First-principles data

compound; case; method; mean bond length of Al [Å]
Al-W co-doped m-ZrO2 (P21/c), 12.5 cat% Al and 6.25 cat% W; zero stress, one Zr26Al4W2O64 special quasirandom structure (SQS); r2SCAN+rVV10; 1.900